First-principles data

Crystal; Space group; Case; Theory; Remark; Result
Ca5Ir3S9O3; P-62m; -; SevenNet-l3i5 (machine-learned potential); -; heat of formation -1.07 eV/atom
Sc5SbSe5; -; (100)-oriented slab, ~12 Å thick, indexed on the ordered crystal's axes, outermost Sc replaced by Bi; DFT-LDA; doubtful: the gap is so narrow that the bands may be crossed or inverted; computed smallest valence-to-conduction band gap at the same k-point 0.477 eV
K2Te3; Pnma; Se substituting for Te (6-fold site), 1 in 24; GGA-PBEsol; -; energy of substitution 0.02 eV
Zr5VRu4(1 1 0); P4/mmm, No. 123; slab thickness = 9.1 Å; N12; doubtful: it includes the strain energy of another functional's geometry; specific surface energy 2.23 J m⁻²
Y5BiSc2O12; P1, No. 1; -; GGA-PBEsol; -; electron effective mass 1.65 m₀
Sr3MgIn2; P4/mmm; (110) surface, 8.6 Å film; HSE; -; computed band gap 0.00 eV
YZrAs(1 0 0); P4/nmm, No. 129; slab thickness = 8.1 Å; r²SCAN; -; density of electronic states g(E) within roughly 0.2 eV on either side of the Fermi level 1.100 states/eV per atom
K3ScTa2O9; P-3m1, No. 164; -; r2SCAN+SOC; -; density of electronic states g(E) within roughly 0.4 eV on either side of the Fermi level 0.563 states/eV per atom
SrPtGa; P-6m2, No. 187; Si on the Ga site, 1 of 8 replaced; HSE; -; density of electronic states g(E) within roughly 0.4 eV on either side of the Fermi level 0.507 states/eV per atom
Fr2MnCl4; I4/mmm, No. 139; -; HSE; -; "length of lattice vector a 5.221 Å; c 17.34 Å"
Ca5PdAg4; P4/mmm; (101) surface, 7.1 Å film; GGA-PBEsol; -; E_vac − EF 3.30 eV
Ag3PTe4(1 1 0); Pmn21, No. 31; slab thickness = 11.3 Å; HSE; -; specific surface energy 0.07 J m⁻²
Y2CBr2; R-3m, No. 166; nanosheet, N = 2 layers; LDA (VWN); -; electron effective mass 0.32 m₀
TiW2AgAl5; Fmm2, No. 42; -; GGA-PBEsol; -; "length of lattice vector a 4.633 Å; b-axis length 13.48 Å; c 8.869 Å; mass density 7.891 g cm⁻³; average nearest-neighbor distance 2.624 Å; minimum interatomic distance 2.606 Å"
Hf4TaSe10; P-1, No. 2; La on the Hf site (site 1 of 2), 1 of 8 replaced; vdW-DF-cx; doubtful: it includes the strain energy of another functional's geometry; energy of substitution -0.01 eV
InSbSe; Cm, No. 8; nanosheet, 1 layer thick; r2SCAN+D3(BJ); -; computed smallest valence-to-conduction band gap at the same k-point 1.965 eV
ScAgTe2; P-421m; (001) surface, 13.7 Å film; HSE; -; "average nearest-neighbor distance 2.823 Å; slab thickness d between the centres of the outermost atoms 11.77 Å; minimum interatomic distance 2.773 Å"
Sn5Ge3Si4; Pm; Bi substituting for Sn (site 5 of 5), 1 in 10; rMS-RPBEl; doubtful: it includes the strain energy of another functional's geometry; energy of substitution 0.71 eV
Y5Sc3As4P4; C2/m, No. 12; -; PET-OMAD-S (machine-learned potential); -; heat of formation -1.56 eV/atom
Mg2Zn4Se3Te3; Cm, No. 8; Sb on the Te site (next to 4 Zn), 1 of 9 replaced; r²SCAN; -; "length of lattice vector a 15.84 Å; b-axis length 4.159 Å; c 10.18 Å; average bond length at the dopant site (4 nearest neighbors) 2.618 Å; relative change in volume per atom -0.213 %"
perovskite ZnGeO3(1 0 0); Pnma, No. 62; slab thickness = 7.6 Å; r2SCAN+SOC; doubtful: it includes the strain energy of another functional's geometry; specific surface energy 1.22 J m⁻²
Cd2ZnSSe2(1 1 0); Cmc21, No. 36; slab thickness = 12.4 Å; HISS; -; computed band gap 2.20 eV
Mg2Y3Ag; P4/mmm; neutral Ag vacancy, 24-atom cell, from the pure elements; PET-OMat-S (machine-learned potential); -; ΔEf 1.60 eV
Ir5Au; P2/m, No. 10; -; OFR2; -; density of electronic states g(E) within roughly 0.4 eV on either side of the Fermi level 1.218 states/eV per atom